Computed values

compound & case & functional & remark & energy of the product minus that of the free molecule plus the empty glass [eV] \\
\hline
GeSe$_2$ glass & reaction Ge-Se + NH3 → Ge-NH2 + H-Se of one molecule with one Ge-Se bond, at one 2.35 Å bond picked as typical, with the attacked Ge bonded to 4 Se, and the leaving Se to 2 Ge at an angle of 107° to the bond & PBE0-D3(BJ) on r2SCAN+rVV10 geometries & the same calculation in r2SCAN+rVV10 missed its lab check on reaction energies; a learned potential made the glass & 0.79 \\